Calculated properties

GGA-PBEsol gives GeSi2O6 (C2) (+2.4% biaxial strain in the (001) plane, other dimensions held) a strain energy of 3.527 meV atom⁻¹ and an avg. in-plane stress (+ = tension) of 1.756 GPa.
PBE+D3(BJ) gives Ti5AlI2 (I4/mmm, #139) (-3% uniaxial strain along [001]) a strain energy of 3.554 meV atom⁻¹ and a uniaxial tensile stress (negative in compression) of -1.637 GPa.
GGA-PBEsol predicts that CdZn2S3 (Imm2, #44) (+0.5% biaxial strain in the (100) plane) has a strain energy of 0.634 meV atom⁻¹ and an avg. in-plane stress (+ = tension) of 0.685 GPa.
rigid-ion Morse (force field) gives Sr2ZrSnO6 (P4/m, #83) (+1% biaxial strain in the (110) plane, other dimensions held) a strain energy of 3.421 meV atom⁻¹ and an avg. in-plane stress (+ = tension) of 3.867 GPa.
DFT-LDA predicts that Ca2AlTaO6 (I4/m, #87) (-1% uniaxial strain along [100]) has a strain energy of 0.990 meV atom⁻¹ and a uniaxial tensile stress (negative in compression) of -2.694 GPa.
SevenNet-l3i5+D3(BJ) (machine-learned potential) gives BaSrTi2O6 (Amm2, #38) (+2.4% biaxial strain in the (001) plane, other dimensions held) a strain energy of 15.18 meV atom⁻¹ and an avg. in-plane stress (+ = tension) of 7.599 GPa.
PET-OMat-S (machine-learned potential) gives Zn4S3Se (P3m1, #156) (-1% biaxial strain in the (0001) plane) a strain energy of 1.882 meV atom⁻¹ and an avg. in-plane stress (+ = tension) of -1.441 GPa.
MACE-MPA-0 (machine-learned potential) gives B1 NaI (+2.4% biaxial strain in the (001) plane) a strain energy of 3.580 meV atom⁻¹ and an avg. in-plane stress (+ = tension) of 0.643 GPa.
GGA-PBEsol gives Cs2TiCl6 (Fm-3m, #225) (+2.25% shear strain between [110] and [001]) a strain energy of 0.351 meV atom⁻¹ and a shear stress σs of 0.170 GPa.
Stillinger-Weber (force field) predicts that a sheet of Mo3Se5S (-0.75% biaxial strain in its plane) has a strain energy of 1.474 meV atom⁻¹ and an avg. in-plane σ2D (tension > 0) of -1.031 N/m.
DFT-LDA gives a two-dimensional crystal of BiSbSe3 (+2% uniaxial strain along a shortest lattice vector) a strain energy of 2.377 meV atom⁻¹ and a uniaxial stress as force per unit width (positive for tension) of 1.300 N/m.
SevenNet-0 (machine-learned potential) gives AlB2-type TiB2 (P6/mmm, #191) (-1% biaxial strain in the (11-20) plane) a strain energy of 2.393 meV atom⁻¹ and an avg. in-plane stress (+ = tension) of -4.522 GPa.